DFT results

Task: estimate the r2SCAN meta-GGA result for RuMnVGe [#216].
Answer: Re(ε) at 633 nm 22 and imaginary permittivity ε″ at 633 nm 47

Q: What does r2SCAN meta-GGA give for PdAgF₄ [#140]?
A: The Re(ε) at 633 nm is 4.5 and the imaginary permittivity ε″ at 633 nm is 3.7.